Simulation summary

At the r2SCAN+rVV10 level, Li<sub>3</sub>Y<sub>3</sub>TiTe<sub>8</sub> (R-3m) shows an energy of formation of -1.3 eV/atom.
At the r2SCAN meta-GGA level, Ti<sub>4</sub>GaAlC<sub>2</sub> (P-6m2) shows an energy of formation of -0.8 eV/atom.
According to r2SCAN+rVV10, C<sub>24</sub>H<sub>16</sub>O<sub>4</sub> (C2) has an energy of formation of -0.1 eV/atom.
According to r2SCAN+U, Ba<sub>2</sub>NiPaO<sub>6</sub> (Fm-3m) has an energy of formation of -3.0 eV/atom.
At the r2SCAN meta-GGA level, AgZn<sub>2</sub>Ga<sub>8</sub> (C2/m) shows an energy of formation of 0.1 eV/atom.
According to r2SCAN meta-GGA, BaAgIn<sub>2</sub>Sn (I4mm) has an energy of formation of -0.5 eV/atom.
According to r2SCAN meta-GGA, Ni<sub>3</sub>VSe<sub>3</sub>S (R3m) has an energy of formation of -0.6 eV/atom.
According to r2SCAN meta-GGA, Ca<sub>3</sub>Rh<sub>3</sub>Si<sub>2</sub> (Pnma) has an energy of formation of -0.8 eV/atom.